(101) surface of α-cristobalite SiO₂ with 4.9 Q³ silanols/nm², band of the O-H stretch of weakly hydrogen-bonded OH bonded to Si (one mode per cell) at the reacting site after the step O-H* + SiMe3(NC4H8) → O-SiMe2(NC4H8)* + CH4, computational cell 1.6 nm² in area
functional: r²SCAN+rVV10
remark: such values missed their lab check in r2SCAN+rVV10; the product may have lower forms; rough for a hydrogen-bonded group
anharmonic wavenumber estimated from a Morse potential: 3511 cm^-1

α-Al₂O₃(0001) (hydroxylated, bridging OH: 15.3 nm⁻²), band of the O-H stretch of hydrogen-bonded OH bonded to two Al (2 modes per cell) at the reacting site before the step O-H* + HfBr4 → O-HfBr3* + HBr, computational cell 1.4 nm² in area
functional: r²SCAN+rVV10
remark: such values missed their lab check in r2SCAN+rVV10; rough for a hydrogen-bonded group
anharmonic wavenumber estimated from a Morse potential: 3374 cm^-1